PtSn2VS7Te (Cm)
functional: PBEsol+DMFT
largest paramagnetic-state d-shell local moment at long times: 1.814 μ_B
largest instantaneous d-shell moment m_inst: 2.303 μ_B
quasiparticle mass renormalisation: 3.078

Zn2Cu2PdTi2 (R-3m), (10-11) surface plane, 3.6 Å film
functional: PBEsol+DMFT
largest paramagnetic-state d-shell local moment at long times: 0.825 μ_B
largest instantaneous d-shell moment m_inst: 1.863 μ_B
quasiparticle mass renormalisation: 1.699

MnC6N6H8O2 (C2/m)
functional: PBEsol+DMFT
largest paramagnetic-state d-shell local moment at long times: 4.790 μ_B
largest instantaneous d-shell moment m_inst: 4.812 μ_B

AuNiPd2 (R-3m), (11-20) surface plane, 4.1 Å film
functional: PBEsol+DMFT
largest paramagnetic-state d-shell local moment at long times: 0.918 μ_B
largest instantaneous d-shell moment m_inst: 1.053 μ_B

CrZrTaC3 (Imm2), (010) surface, 8.9 Å film
functional: PBEsol+DMFT
largest paramagnetic-state d-shell local moment at long times: 1.904 μ_B
largest instantaneous d-shell moment m_inst: 2.562 μ_B

V5S4 (I4/m), Li substituting for V (7-fold site), 1 in 15
functional: PBEsol+DMFT
largest paramagnetic-state d-shell local moment at long times: 0.313 μ_B
largest instantaneous d-shell moment m_inst: 1.892 μ_B

Al10CuCoW4 (P4/mmm), Mo substituting for W (next to 8 Al and 4 Co), 12.5% Mo
functional: PBEsol+DMFT
largest paramagnetic-state d-shell local moment at long times: 1.242 μ_B
largest instantaneous d-shell moment m_inst: 1.704 μ_B

RuSrPF (P4/nmm), (1 0 0) surface plane, 6.0 Å film
functional: PBEsol+DMFT
largest paramagnetic-state d-shell local moment at long times: 0.167 μ_B
largest instantaneous d-shell moment m_inst: 1.432 μ_B
quasiparticle mass renormalisation: 1.166

Ir6CrTi (P-6m2), neutral antisite Cr on the Ir sublattice (site 1 of 2), 24-atom cell
functional: PBEsol+DMFT
largest paramagnetic-state d-shell local moment at long times: 2.044 μ_B
largest instantaneous d-shell moment m_inst: 2.707 μ_B

Co6VGe (P4/mmm), Si substituting for Ge, 1 in 4
functional: PBEsol+DMFT
largest paramagnetic-state d-shell local moment at long times: 0.825 μ_B
largest instantaneous d-shell moment m_inst: 1.876 μ_B

Ni4SrO8 (R-3m), Mg substituting for Ni (site 1 of 2), 6.25% Mg
functional: PBEsol+DMFT
largest paramagnetic-state d-shell local moment at long times: 1.647 μ_B
largest instantaneous d-shell moment m_inst: 1.750 μ_B

half-Heusler PtTiGe (F-43m), Fe substituting for Ti, 1 in 8
functional: PBEsol+DMFT
largest paramagnetic-state d-shell local moment at long times: 2.892 μ_B
largest instantaneous d-shell moment m_inst: 3.031 μ_B